Computed values

BiRh, (101̄0) thin film, about 7 Å thick by RPBE (remark: doubtful) -> near-Fermi-level density of states (DOS, window half-width ≈ 0.2 eV) 0.857 states/eV per atom